Simulation summary

Pb2SeTe [Pm, #6], +1.5% biaxial strain in the (010) plane by PBE (remark: doubtful) => ΔE vs. the undeformed cell 2.496 meV per atom
In3Ag5O4 [Cmmm] by PBE => formation enthalpy -0.46 eV/atom
HgInSnO4 [Pmc21, #26] by PBEsol => D_calc 8.618 g/cm^3, average nearest-neighbour interatomic distance 2.154 Å, a-axis length 3.278 Å, b lattice parameter 10.63 Å, unit cell dimension c 5.506 Å, mean Hg-site bond distance (CN = 5) 2.501 Å
SnSi3C4 [P-43m, #215], -1.6% uniaxial strain along [111] by HSE06@PBE => calculated energy gap 2.41 eV